First-principles data

| formula | space group | functional | computed band gap Eg [eV] |
|---|---|---|---|
| LaTiNbO6 | Cc, monoclinic | DD-r2SCANH with spin-orbit coupling | 5.70 |
| Ba2PdH5 | I4mm | r²SCAN | 0.00 |